CdCuSi2P4 (I-4) / WC (remark: doubtful: it includes the strain energy of another functional's geometry) / formation energy per atom: -0.14 eV/atom
Co7Ge6Ti4 (Im-3m) / vdW-DF3-opt2 / D(E) averaged from about 0.4 eV below to about 0.4 eV above E_F: 0.777 states/eV per atom
AuAl (Pnma), (100) surface, 9.3 Å film / rVV10 / E_vac − E_F: 4.45 eV
Au8V(001) surface (I4/mmm), 4.0 Å film / HSE06 (remark: not the ground state; doubtful) / spin polarization near E_F: -34.59 %
CaMnF5 (C2/c) / r2SCAN (remark: not the ground state) / largest local spin magnetic moment μ_spin: 3.409 μB
CIrV2 (P6_3/mmc) / PBEsol (remark: without LO-TO splitting) / top zone-centre optical mode: 738 cm^-1
IrTi3Zr2 (R-3m), Hf at the Ti position, 1 in 12 / r2SCAN / substitution energy E_sub: 0.30 eV
Pt8PdAl2 (P-1) / r2SCAN / D(E) averaged from about 0.4 eV below to about 0.4 eV above E_F: 0.664 states/eV per atom
CaClCs2I3(010) surface (Immm), 12.1 Å film / r2SCAN / conduction band minimum below the vacuum level: 1.26 eV
InNi2PdSb (P3m1), neutral In-on-Pd antisite, 30-atom cell / r2SCAN / D(E) averaged from about 0.4 eV below to about 0.4 eV above E_F: 0.470 states/eV per atom
ordered MoS1.4Se0.2Te0.4 (Cm), free-standing 2D crystal, 1 layer / r²SCAN+rVV10+SOC (remark: doubtful: it includes the strain energy of another functional's geometry) / formation energy per atom: -0.80 eV/atom
SbTeSe (C2/m), Pb substituting for Sb, 1 in 12 / r2SCAN / lattice parameter a: 14.39 Å / b-axis lattice constant: 4.197 Å / unit cell dimension c: 6.955 Å / average bond length at the dopant site (6 nearest neighbors): 3.109 Å / relative change in volume per atom: -0.104 %
AlHg2KS4(100) surface (I222), 12.8 Å film / HSEsol+SOC / conduction band minimum below the vacuum level: 3.69 eV
FeGe3Mn2 (Cmmm) / r²SCAN+rVV10 / D(E) averaged from about 0.4 eV below to about 0.4 eV above E_F: 0.427 states/eV per atom / spin polarization near E_F: -6.76 % / largest local spin magnetic moment μ_spin: 2.469 μB
BaPdSe2 (Cmcm) / PET-OMat-S+D3(BJ) (machine-learned potential) / formation energy per atom: -1.13 eV/atom
BaCu2GeSe4 (P3121), Pb substituting for Cu, 1 in 6 / r2SCAN / unit cell dimension c: 16.61 Å / average bond length at the dopant site (4 nearest neighbors): 2.968 Å / relative change in volume per atom: 4.771 %